First-principles data

[G0W0+BSE] 2H-YCuO2, (10-10) biaxial strain, ε = +2.4%: binding energy of the lowest direct exciton = 1.059 eV, refractive index at 589 nm with excitons = 2.222
[r2SCAN] AgCu2AsSe3S (space group Cm, #8): volume = 21.9 Å³/atom
[PBEsol] Mg2Ge2P3As (space group Pm, #6): volume = 22.8 Å³/atom
[r2SCAN] RhCuAl6 (space group P-6m2): density = 4.492 g/cm³, mean distance to the nearest neighbour = 2.482 Å, lattice constant a = 4.296 Å, lattice constant c = 7.594 Å, mean distance from the Rh site to its 11 nearest neighbours = 2.663 Å